First-principles data

formula, space group, case, theory, remark, result, experimental value
CdCoSe₂, P-4m2, -, r2SCAN-L, not the ground state, theoretical band gap 0.16 eV, -
NiVO4, P2/c, -1.5% uniaxial strain along [010], DFT (PBEsol), -, volume 9.0 Å³ per atom, -
As₂Ga₂Se₃Te₃, P2/m, in the unit cell of Ga₂Sb₂Se₃Te₃, r2SCAN meta-GGA, -, density of states within about 0.2 eV of the Fermi level 0.393 states/eV per atom, -
BaO₄Sr₃, Pm-3m, -, DD-r2SCANH+SOC, -, theoretical smallest direct gap 5.019 eV, -
O₈Ti₃Zr, Pm, -2.4% uniaxial strain parallel to [010], DFT (PBEsol), -, theoretical band gap 2.69 eV, -
γ-TiAl, P4/mmm, +1.5% shear strain between [110] and [001], HSE06 hybrid DFT, -, theoretical band gap 0.00 eV, "unstrained TiAl (phase not stated): band gap = 0 eV (metallic, no gap)"
CGe₃Pb₆, R3m, -, LAK, -, density of states within about 0.2 eV of the Fermi level 0.227 states/eV per atom, -
GdLaO₃, P2/c, -, HSE06 hybrid DFT, doubtful, hole mass (harmonic mean over directions) 1.179 m_e, -
C₂₀H₁₈, C2, under an applied pressure of 1.5 GPa, rVV10, -, lowest optical phonon at the zone centre (negative if imaginary) 53.67 cm⁻¹, -
La₃LuMg₄, P4/mmm, +0.75% biaxial strain parallel to (001), r2SCAN+D4, -, "density of states within about 0.2 eV of the Fermi level 1.051 states/eV per atom; energy relative to the unstrained cell 0.549 meV/atom; mean in-plane stress, positive in tension 0.321 GPa", -
Cd₅Hg₃S₇Se, P3m1, in the unit cell of Hg₃Zn₅S₇Se, HSE06 hybrid DFT, -, electron effective mass 0.14 electron masses, -
VS2H, R3m, +1% uniaxial strain along [1-100], r2SCAN meta-GGA, -, theoretical band gap 1.14 eV, -
Xe, Fmmm, -, DFT-LDA, -, volume 54.4 Å³ per atom, -
AlAu₄Ga₃Zr₄, P-43m, +1% uniaxial strain parallel to [001], DFT (PBEsol), -, "median energy of the optical transitions 2.396 eV; energy relative to the unstrained cell 0.664 meV/atom; uniaxial stress, positive in tension 1.072 GPa", -
HgPb₃S₅Sn, R3m, -, r2SCANh, -, theoretical band gap 0.87 eV, -
hexagonal TeZn, P6₃mc, -, DFT (PBEsol), -, elastic constant C13 27.51 GPa; elastic constant C33 100.0 GPa; elastic constant C44 19.52 GPa; Poisson's ratio (Hill average) 0.297; longitudinal speed of sound in a polycrystal 3.787 km/s; transverse speed of sound in a polycrystal 2.034 km/s, "TeZn (F-43m): Poisson's ratio = 0.3, longitudinal speed of sound = 3.8 km/s (298 K)"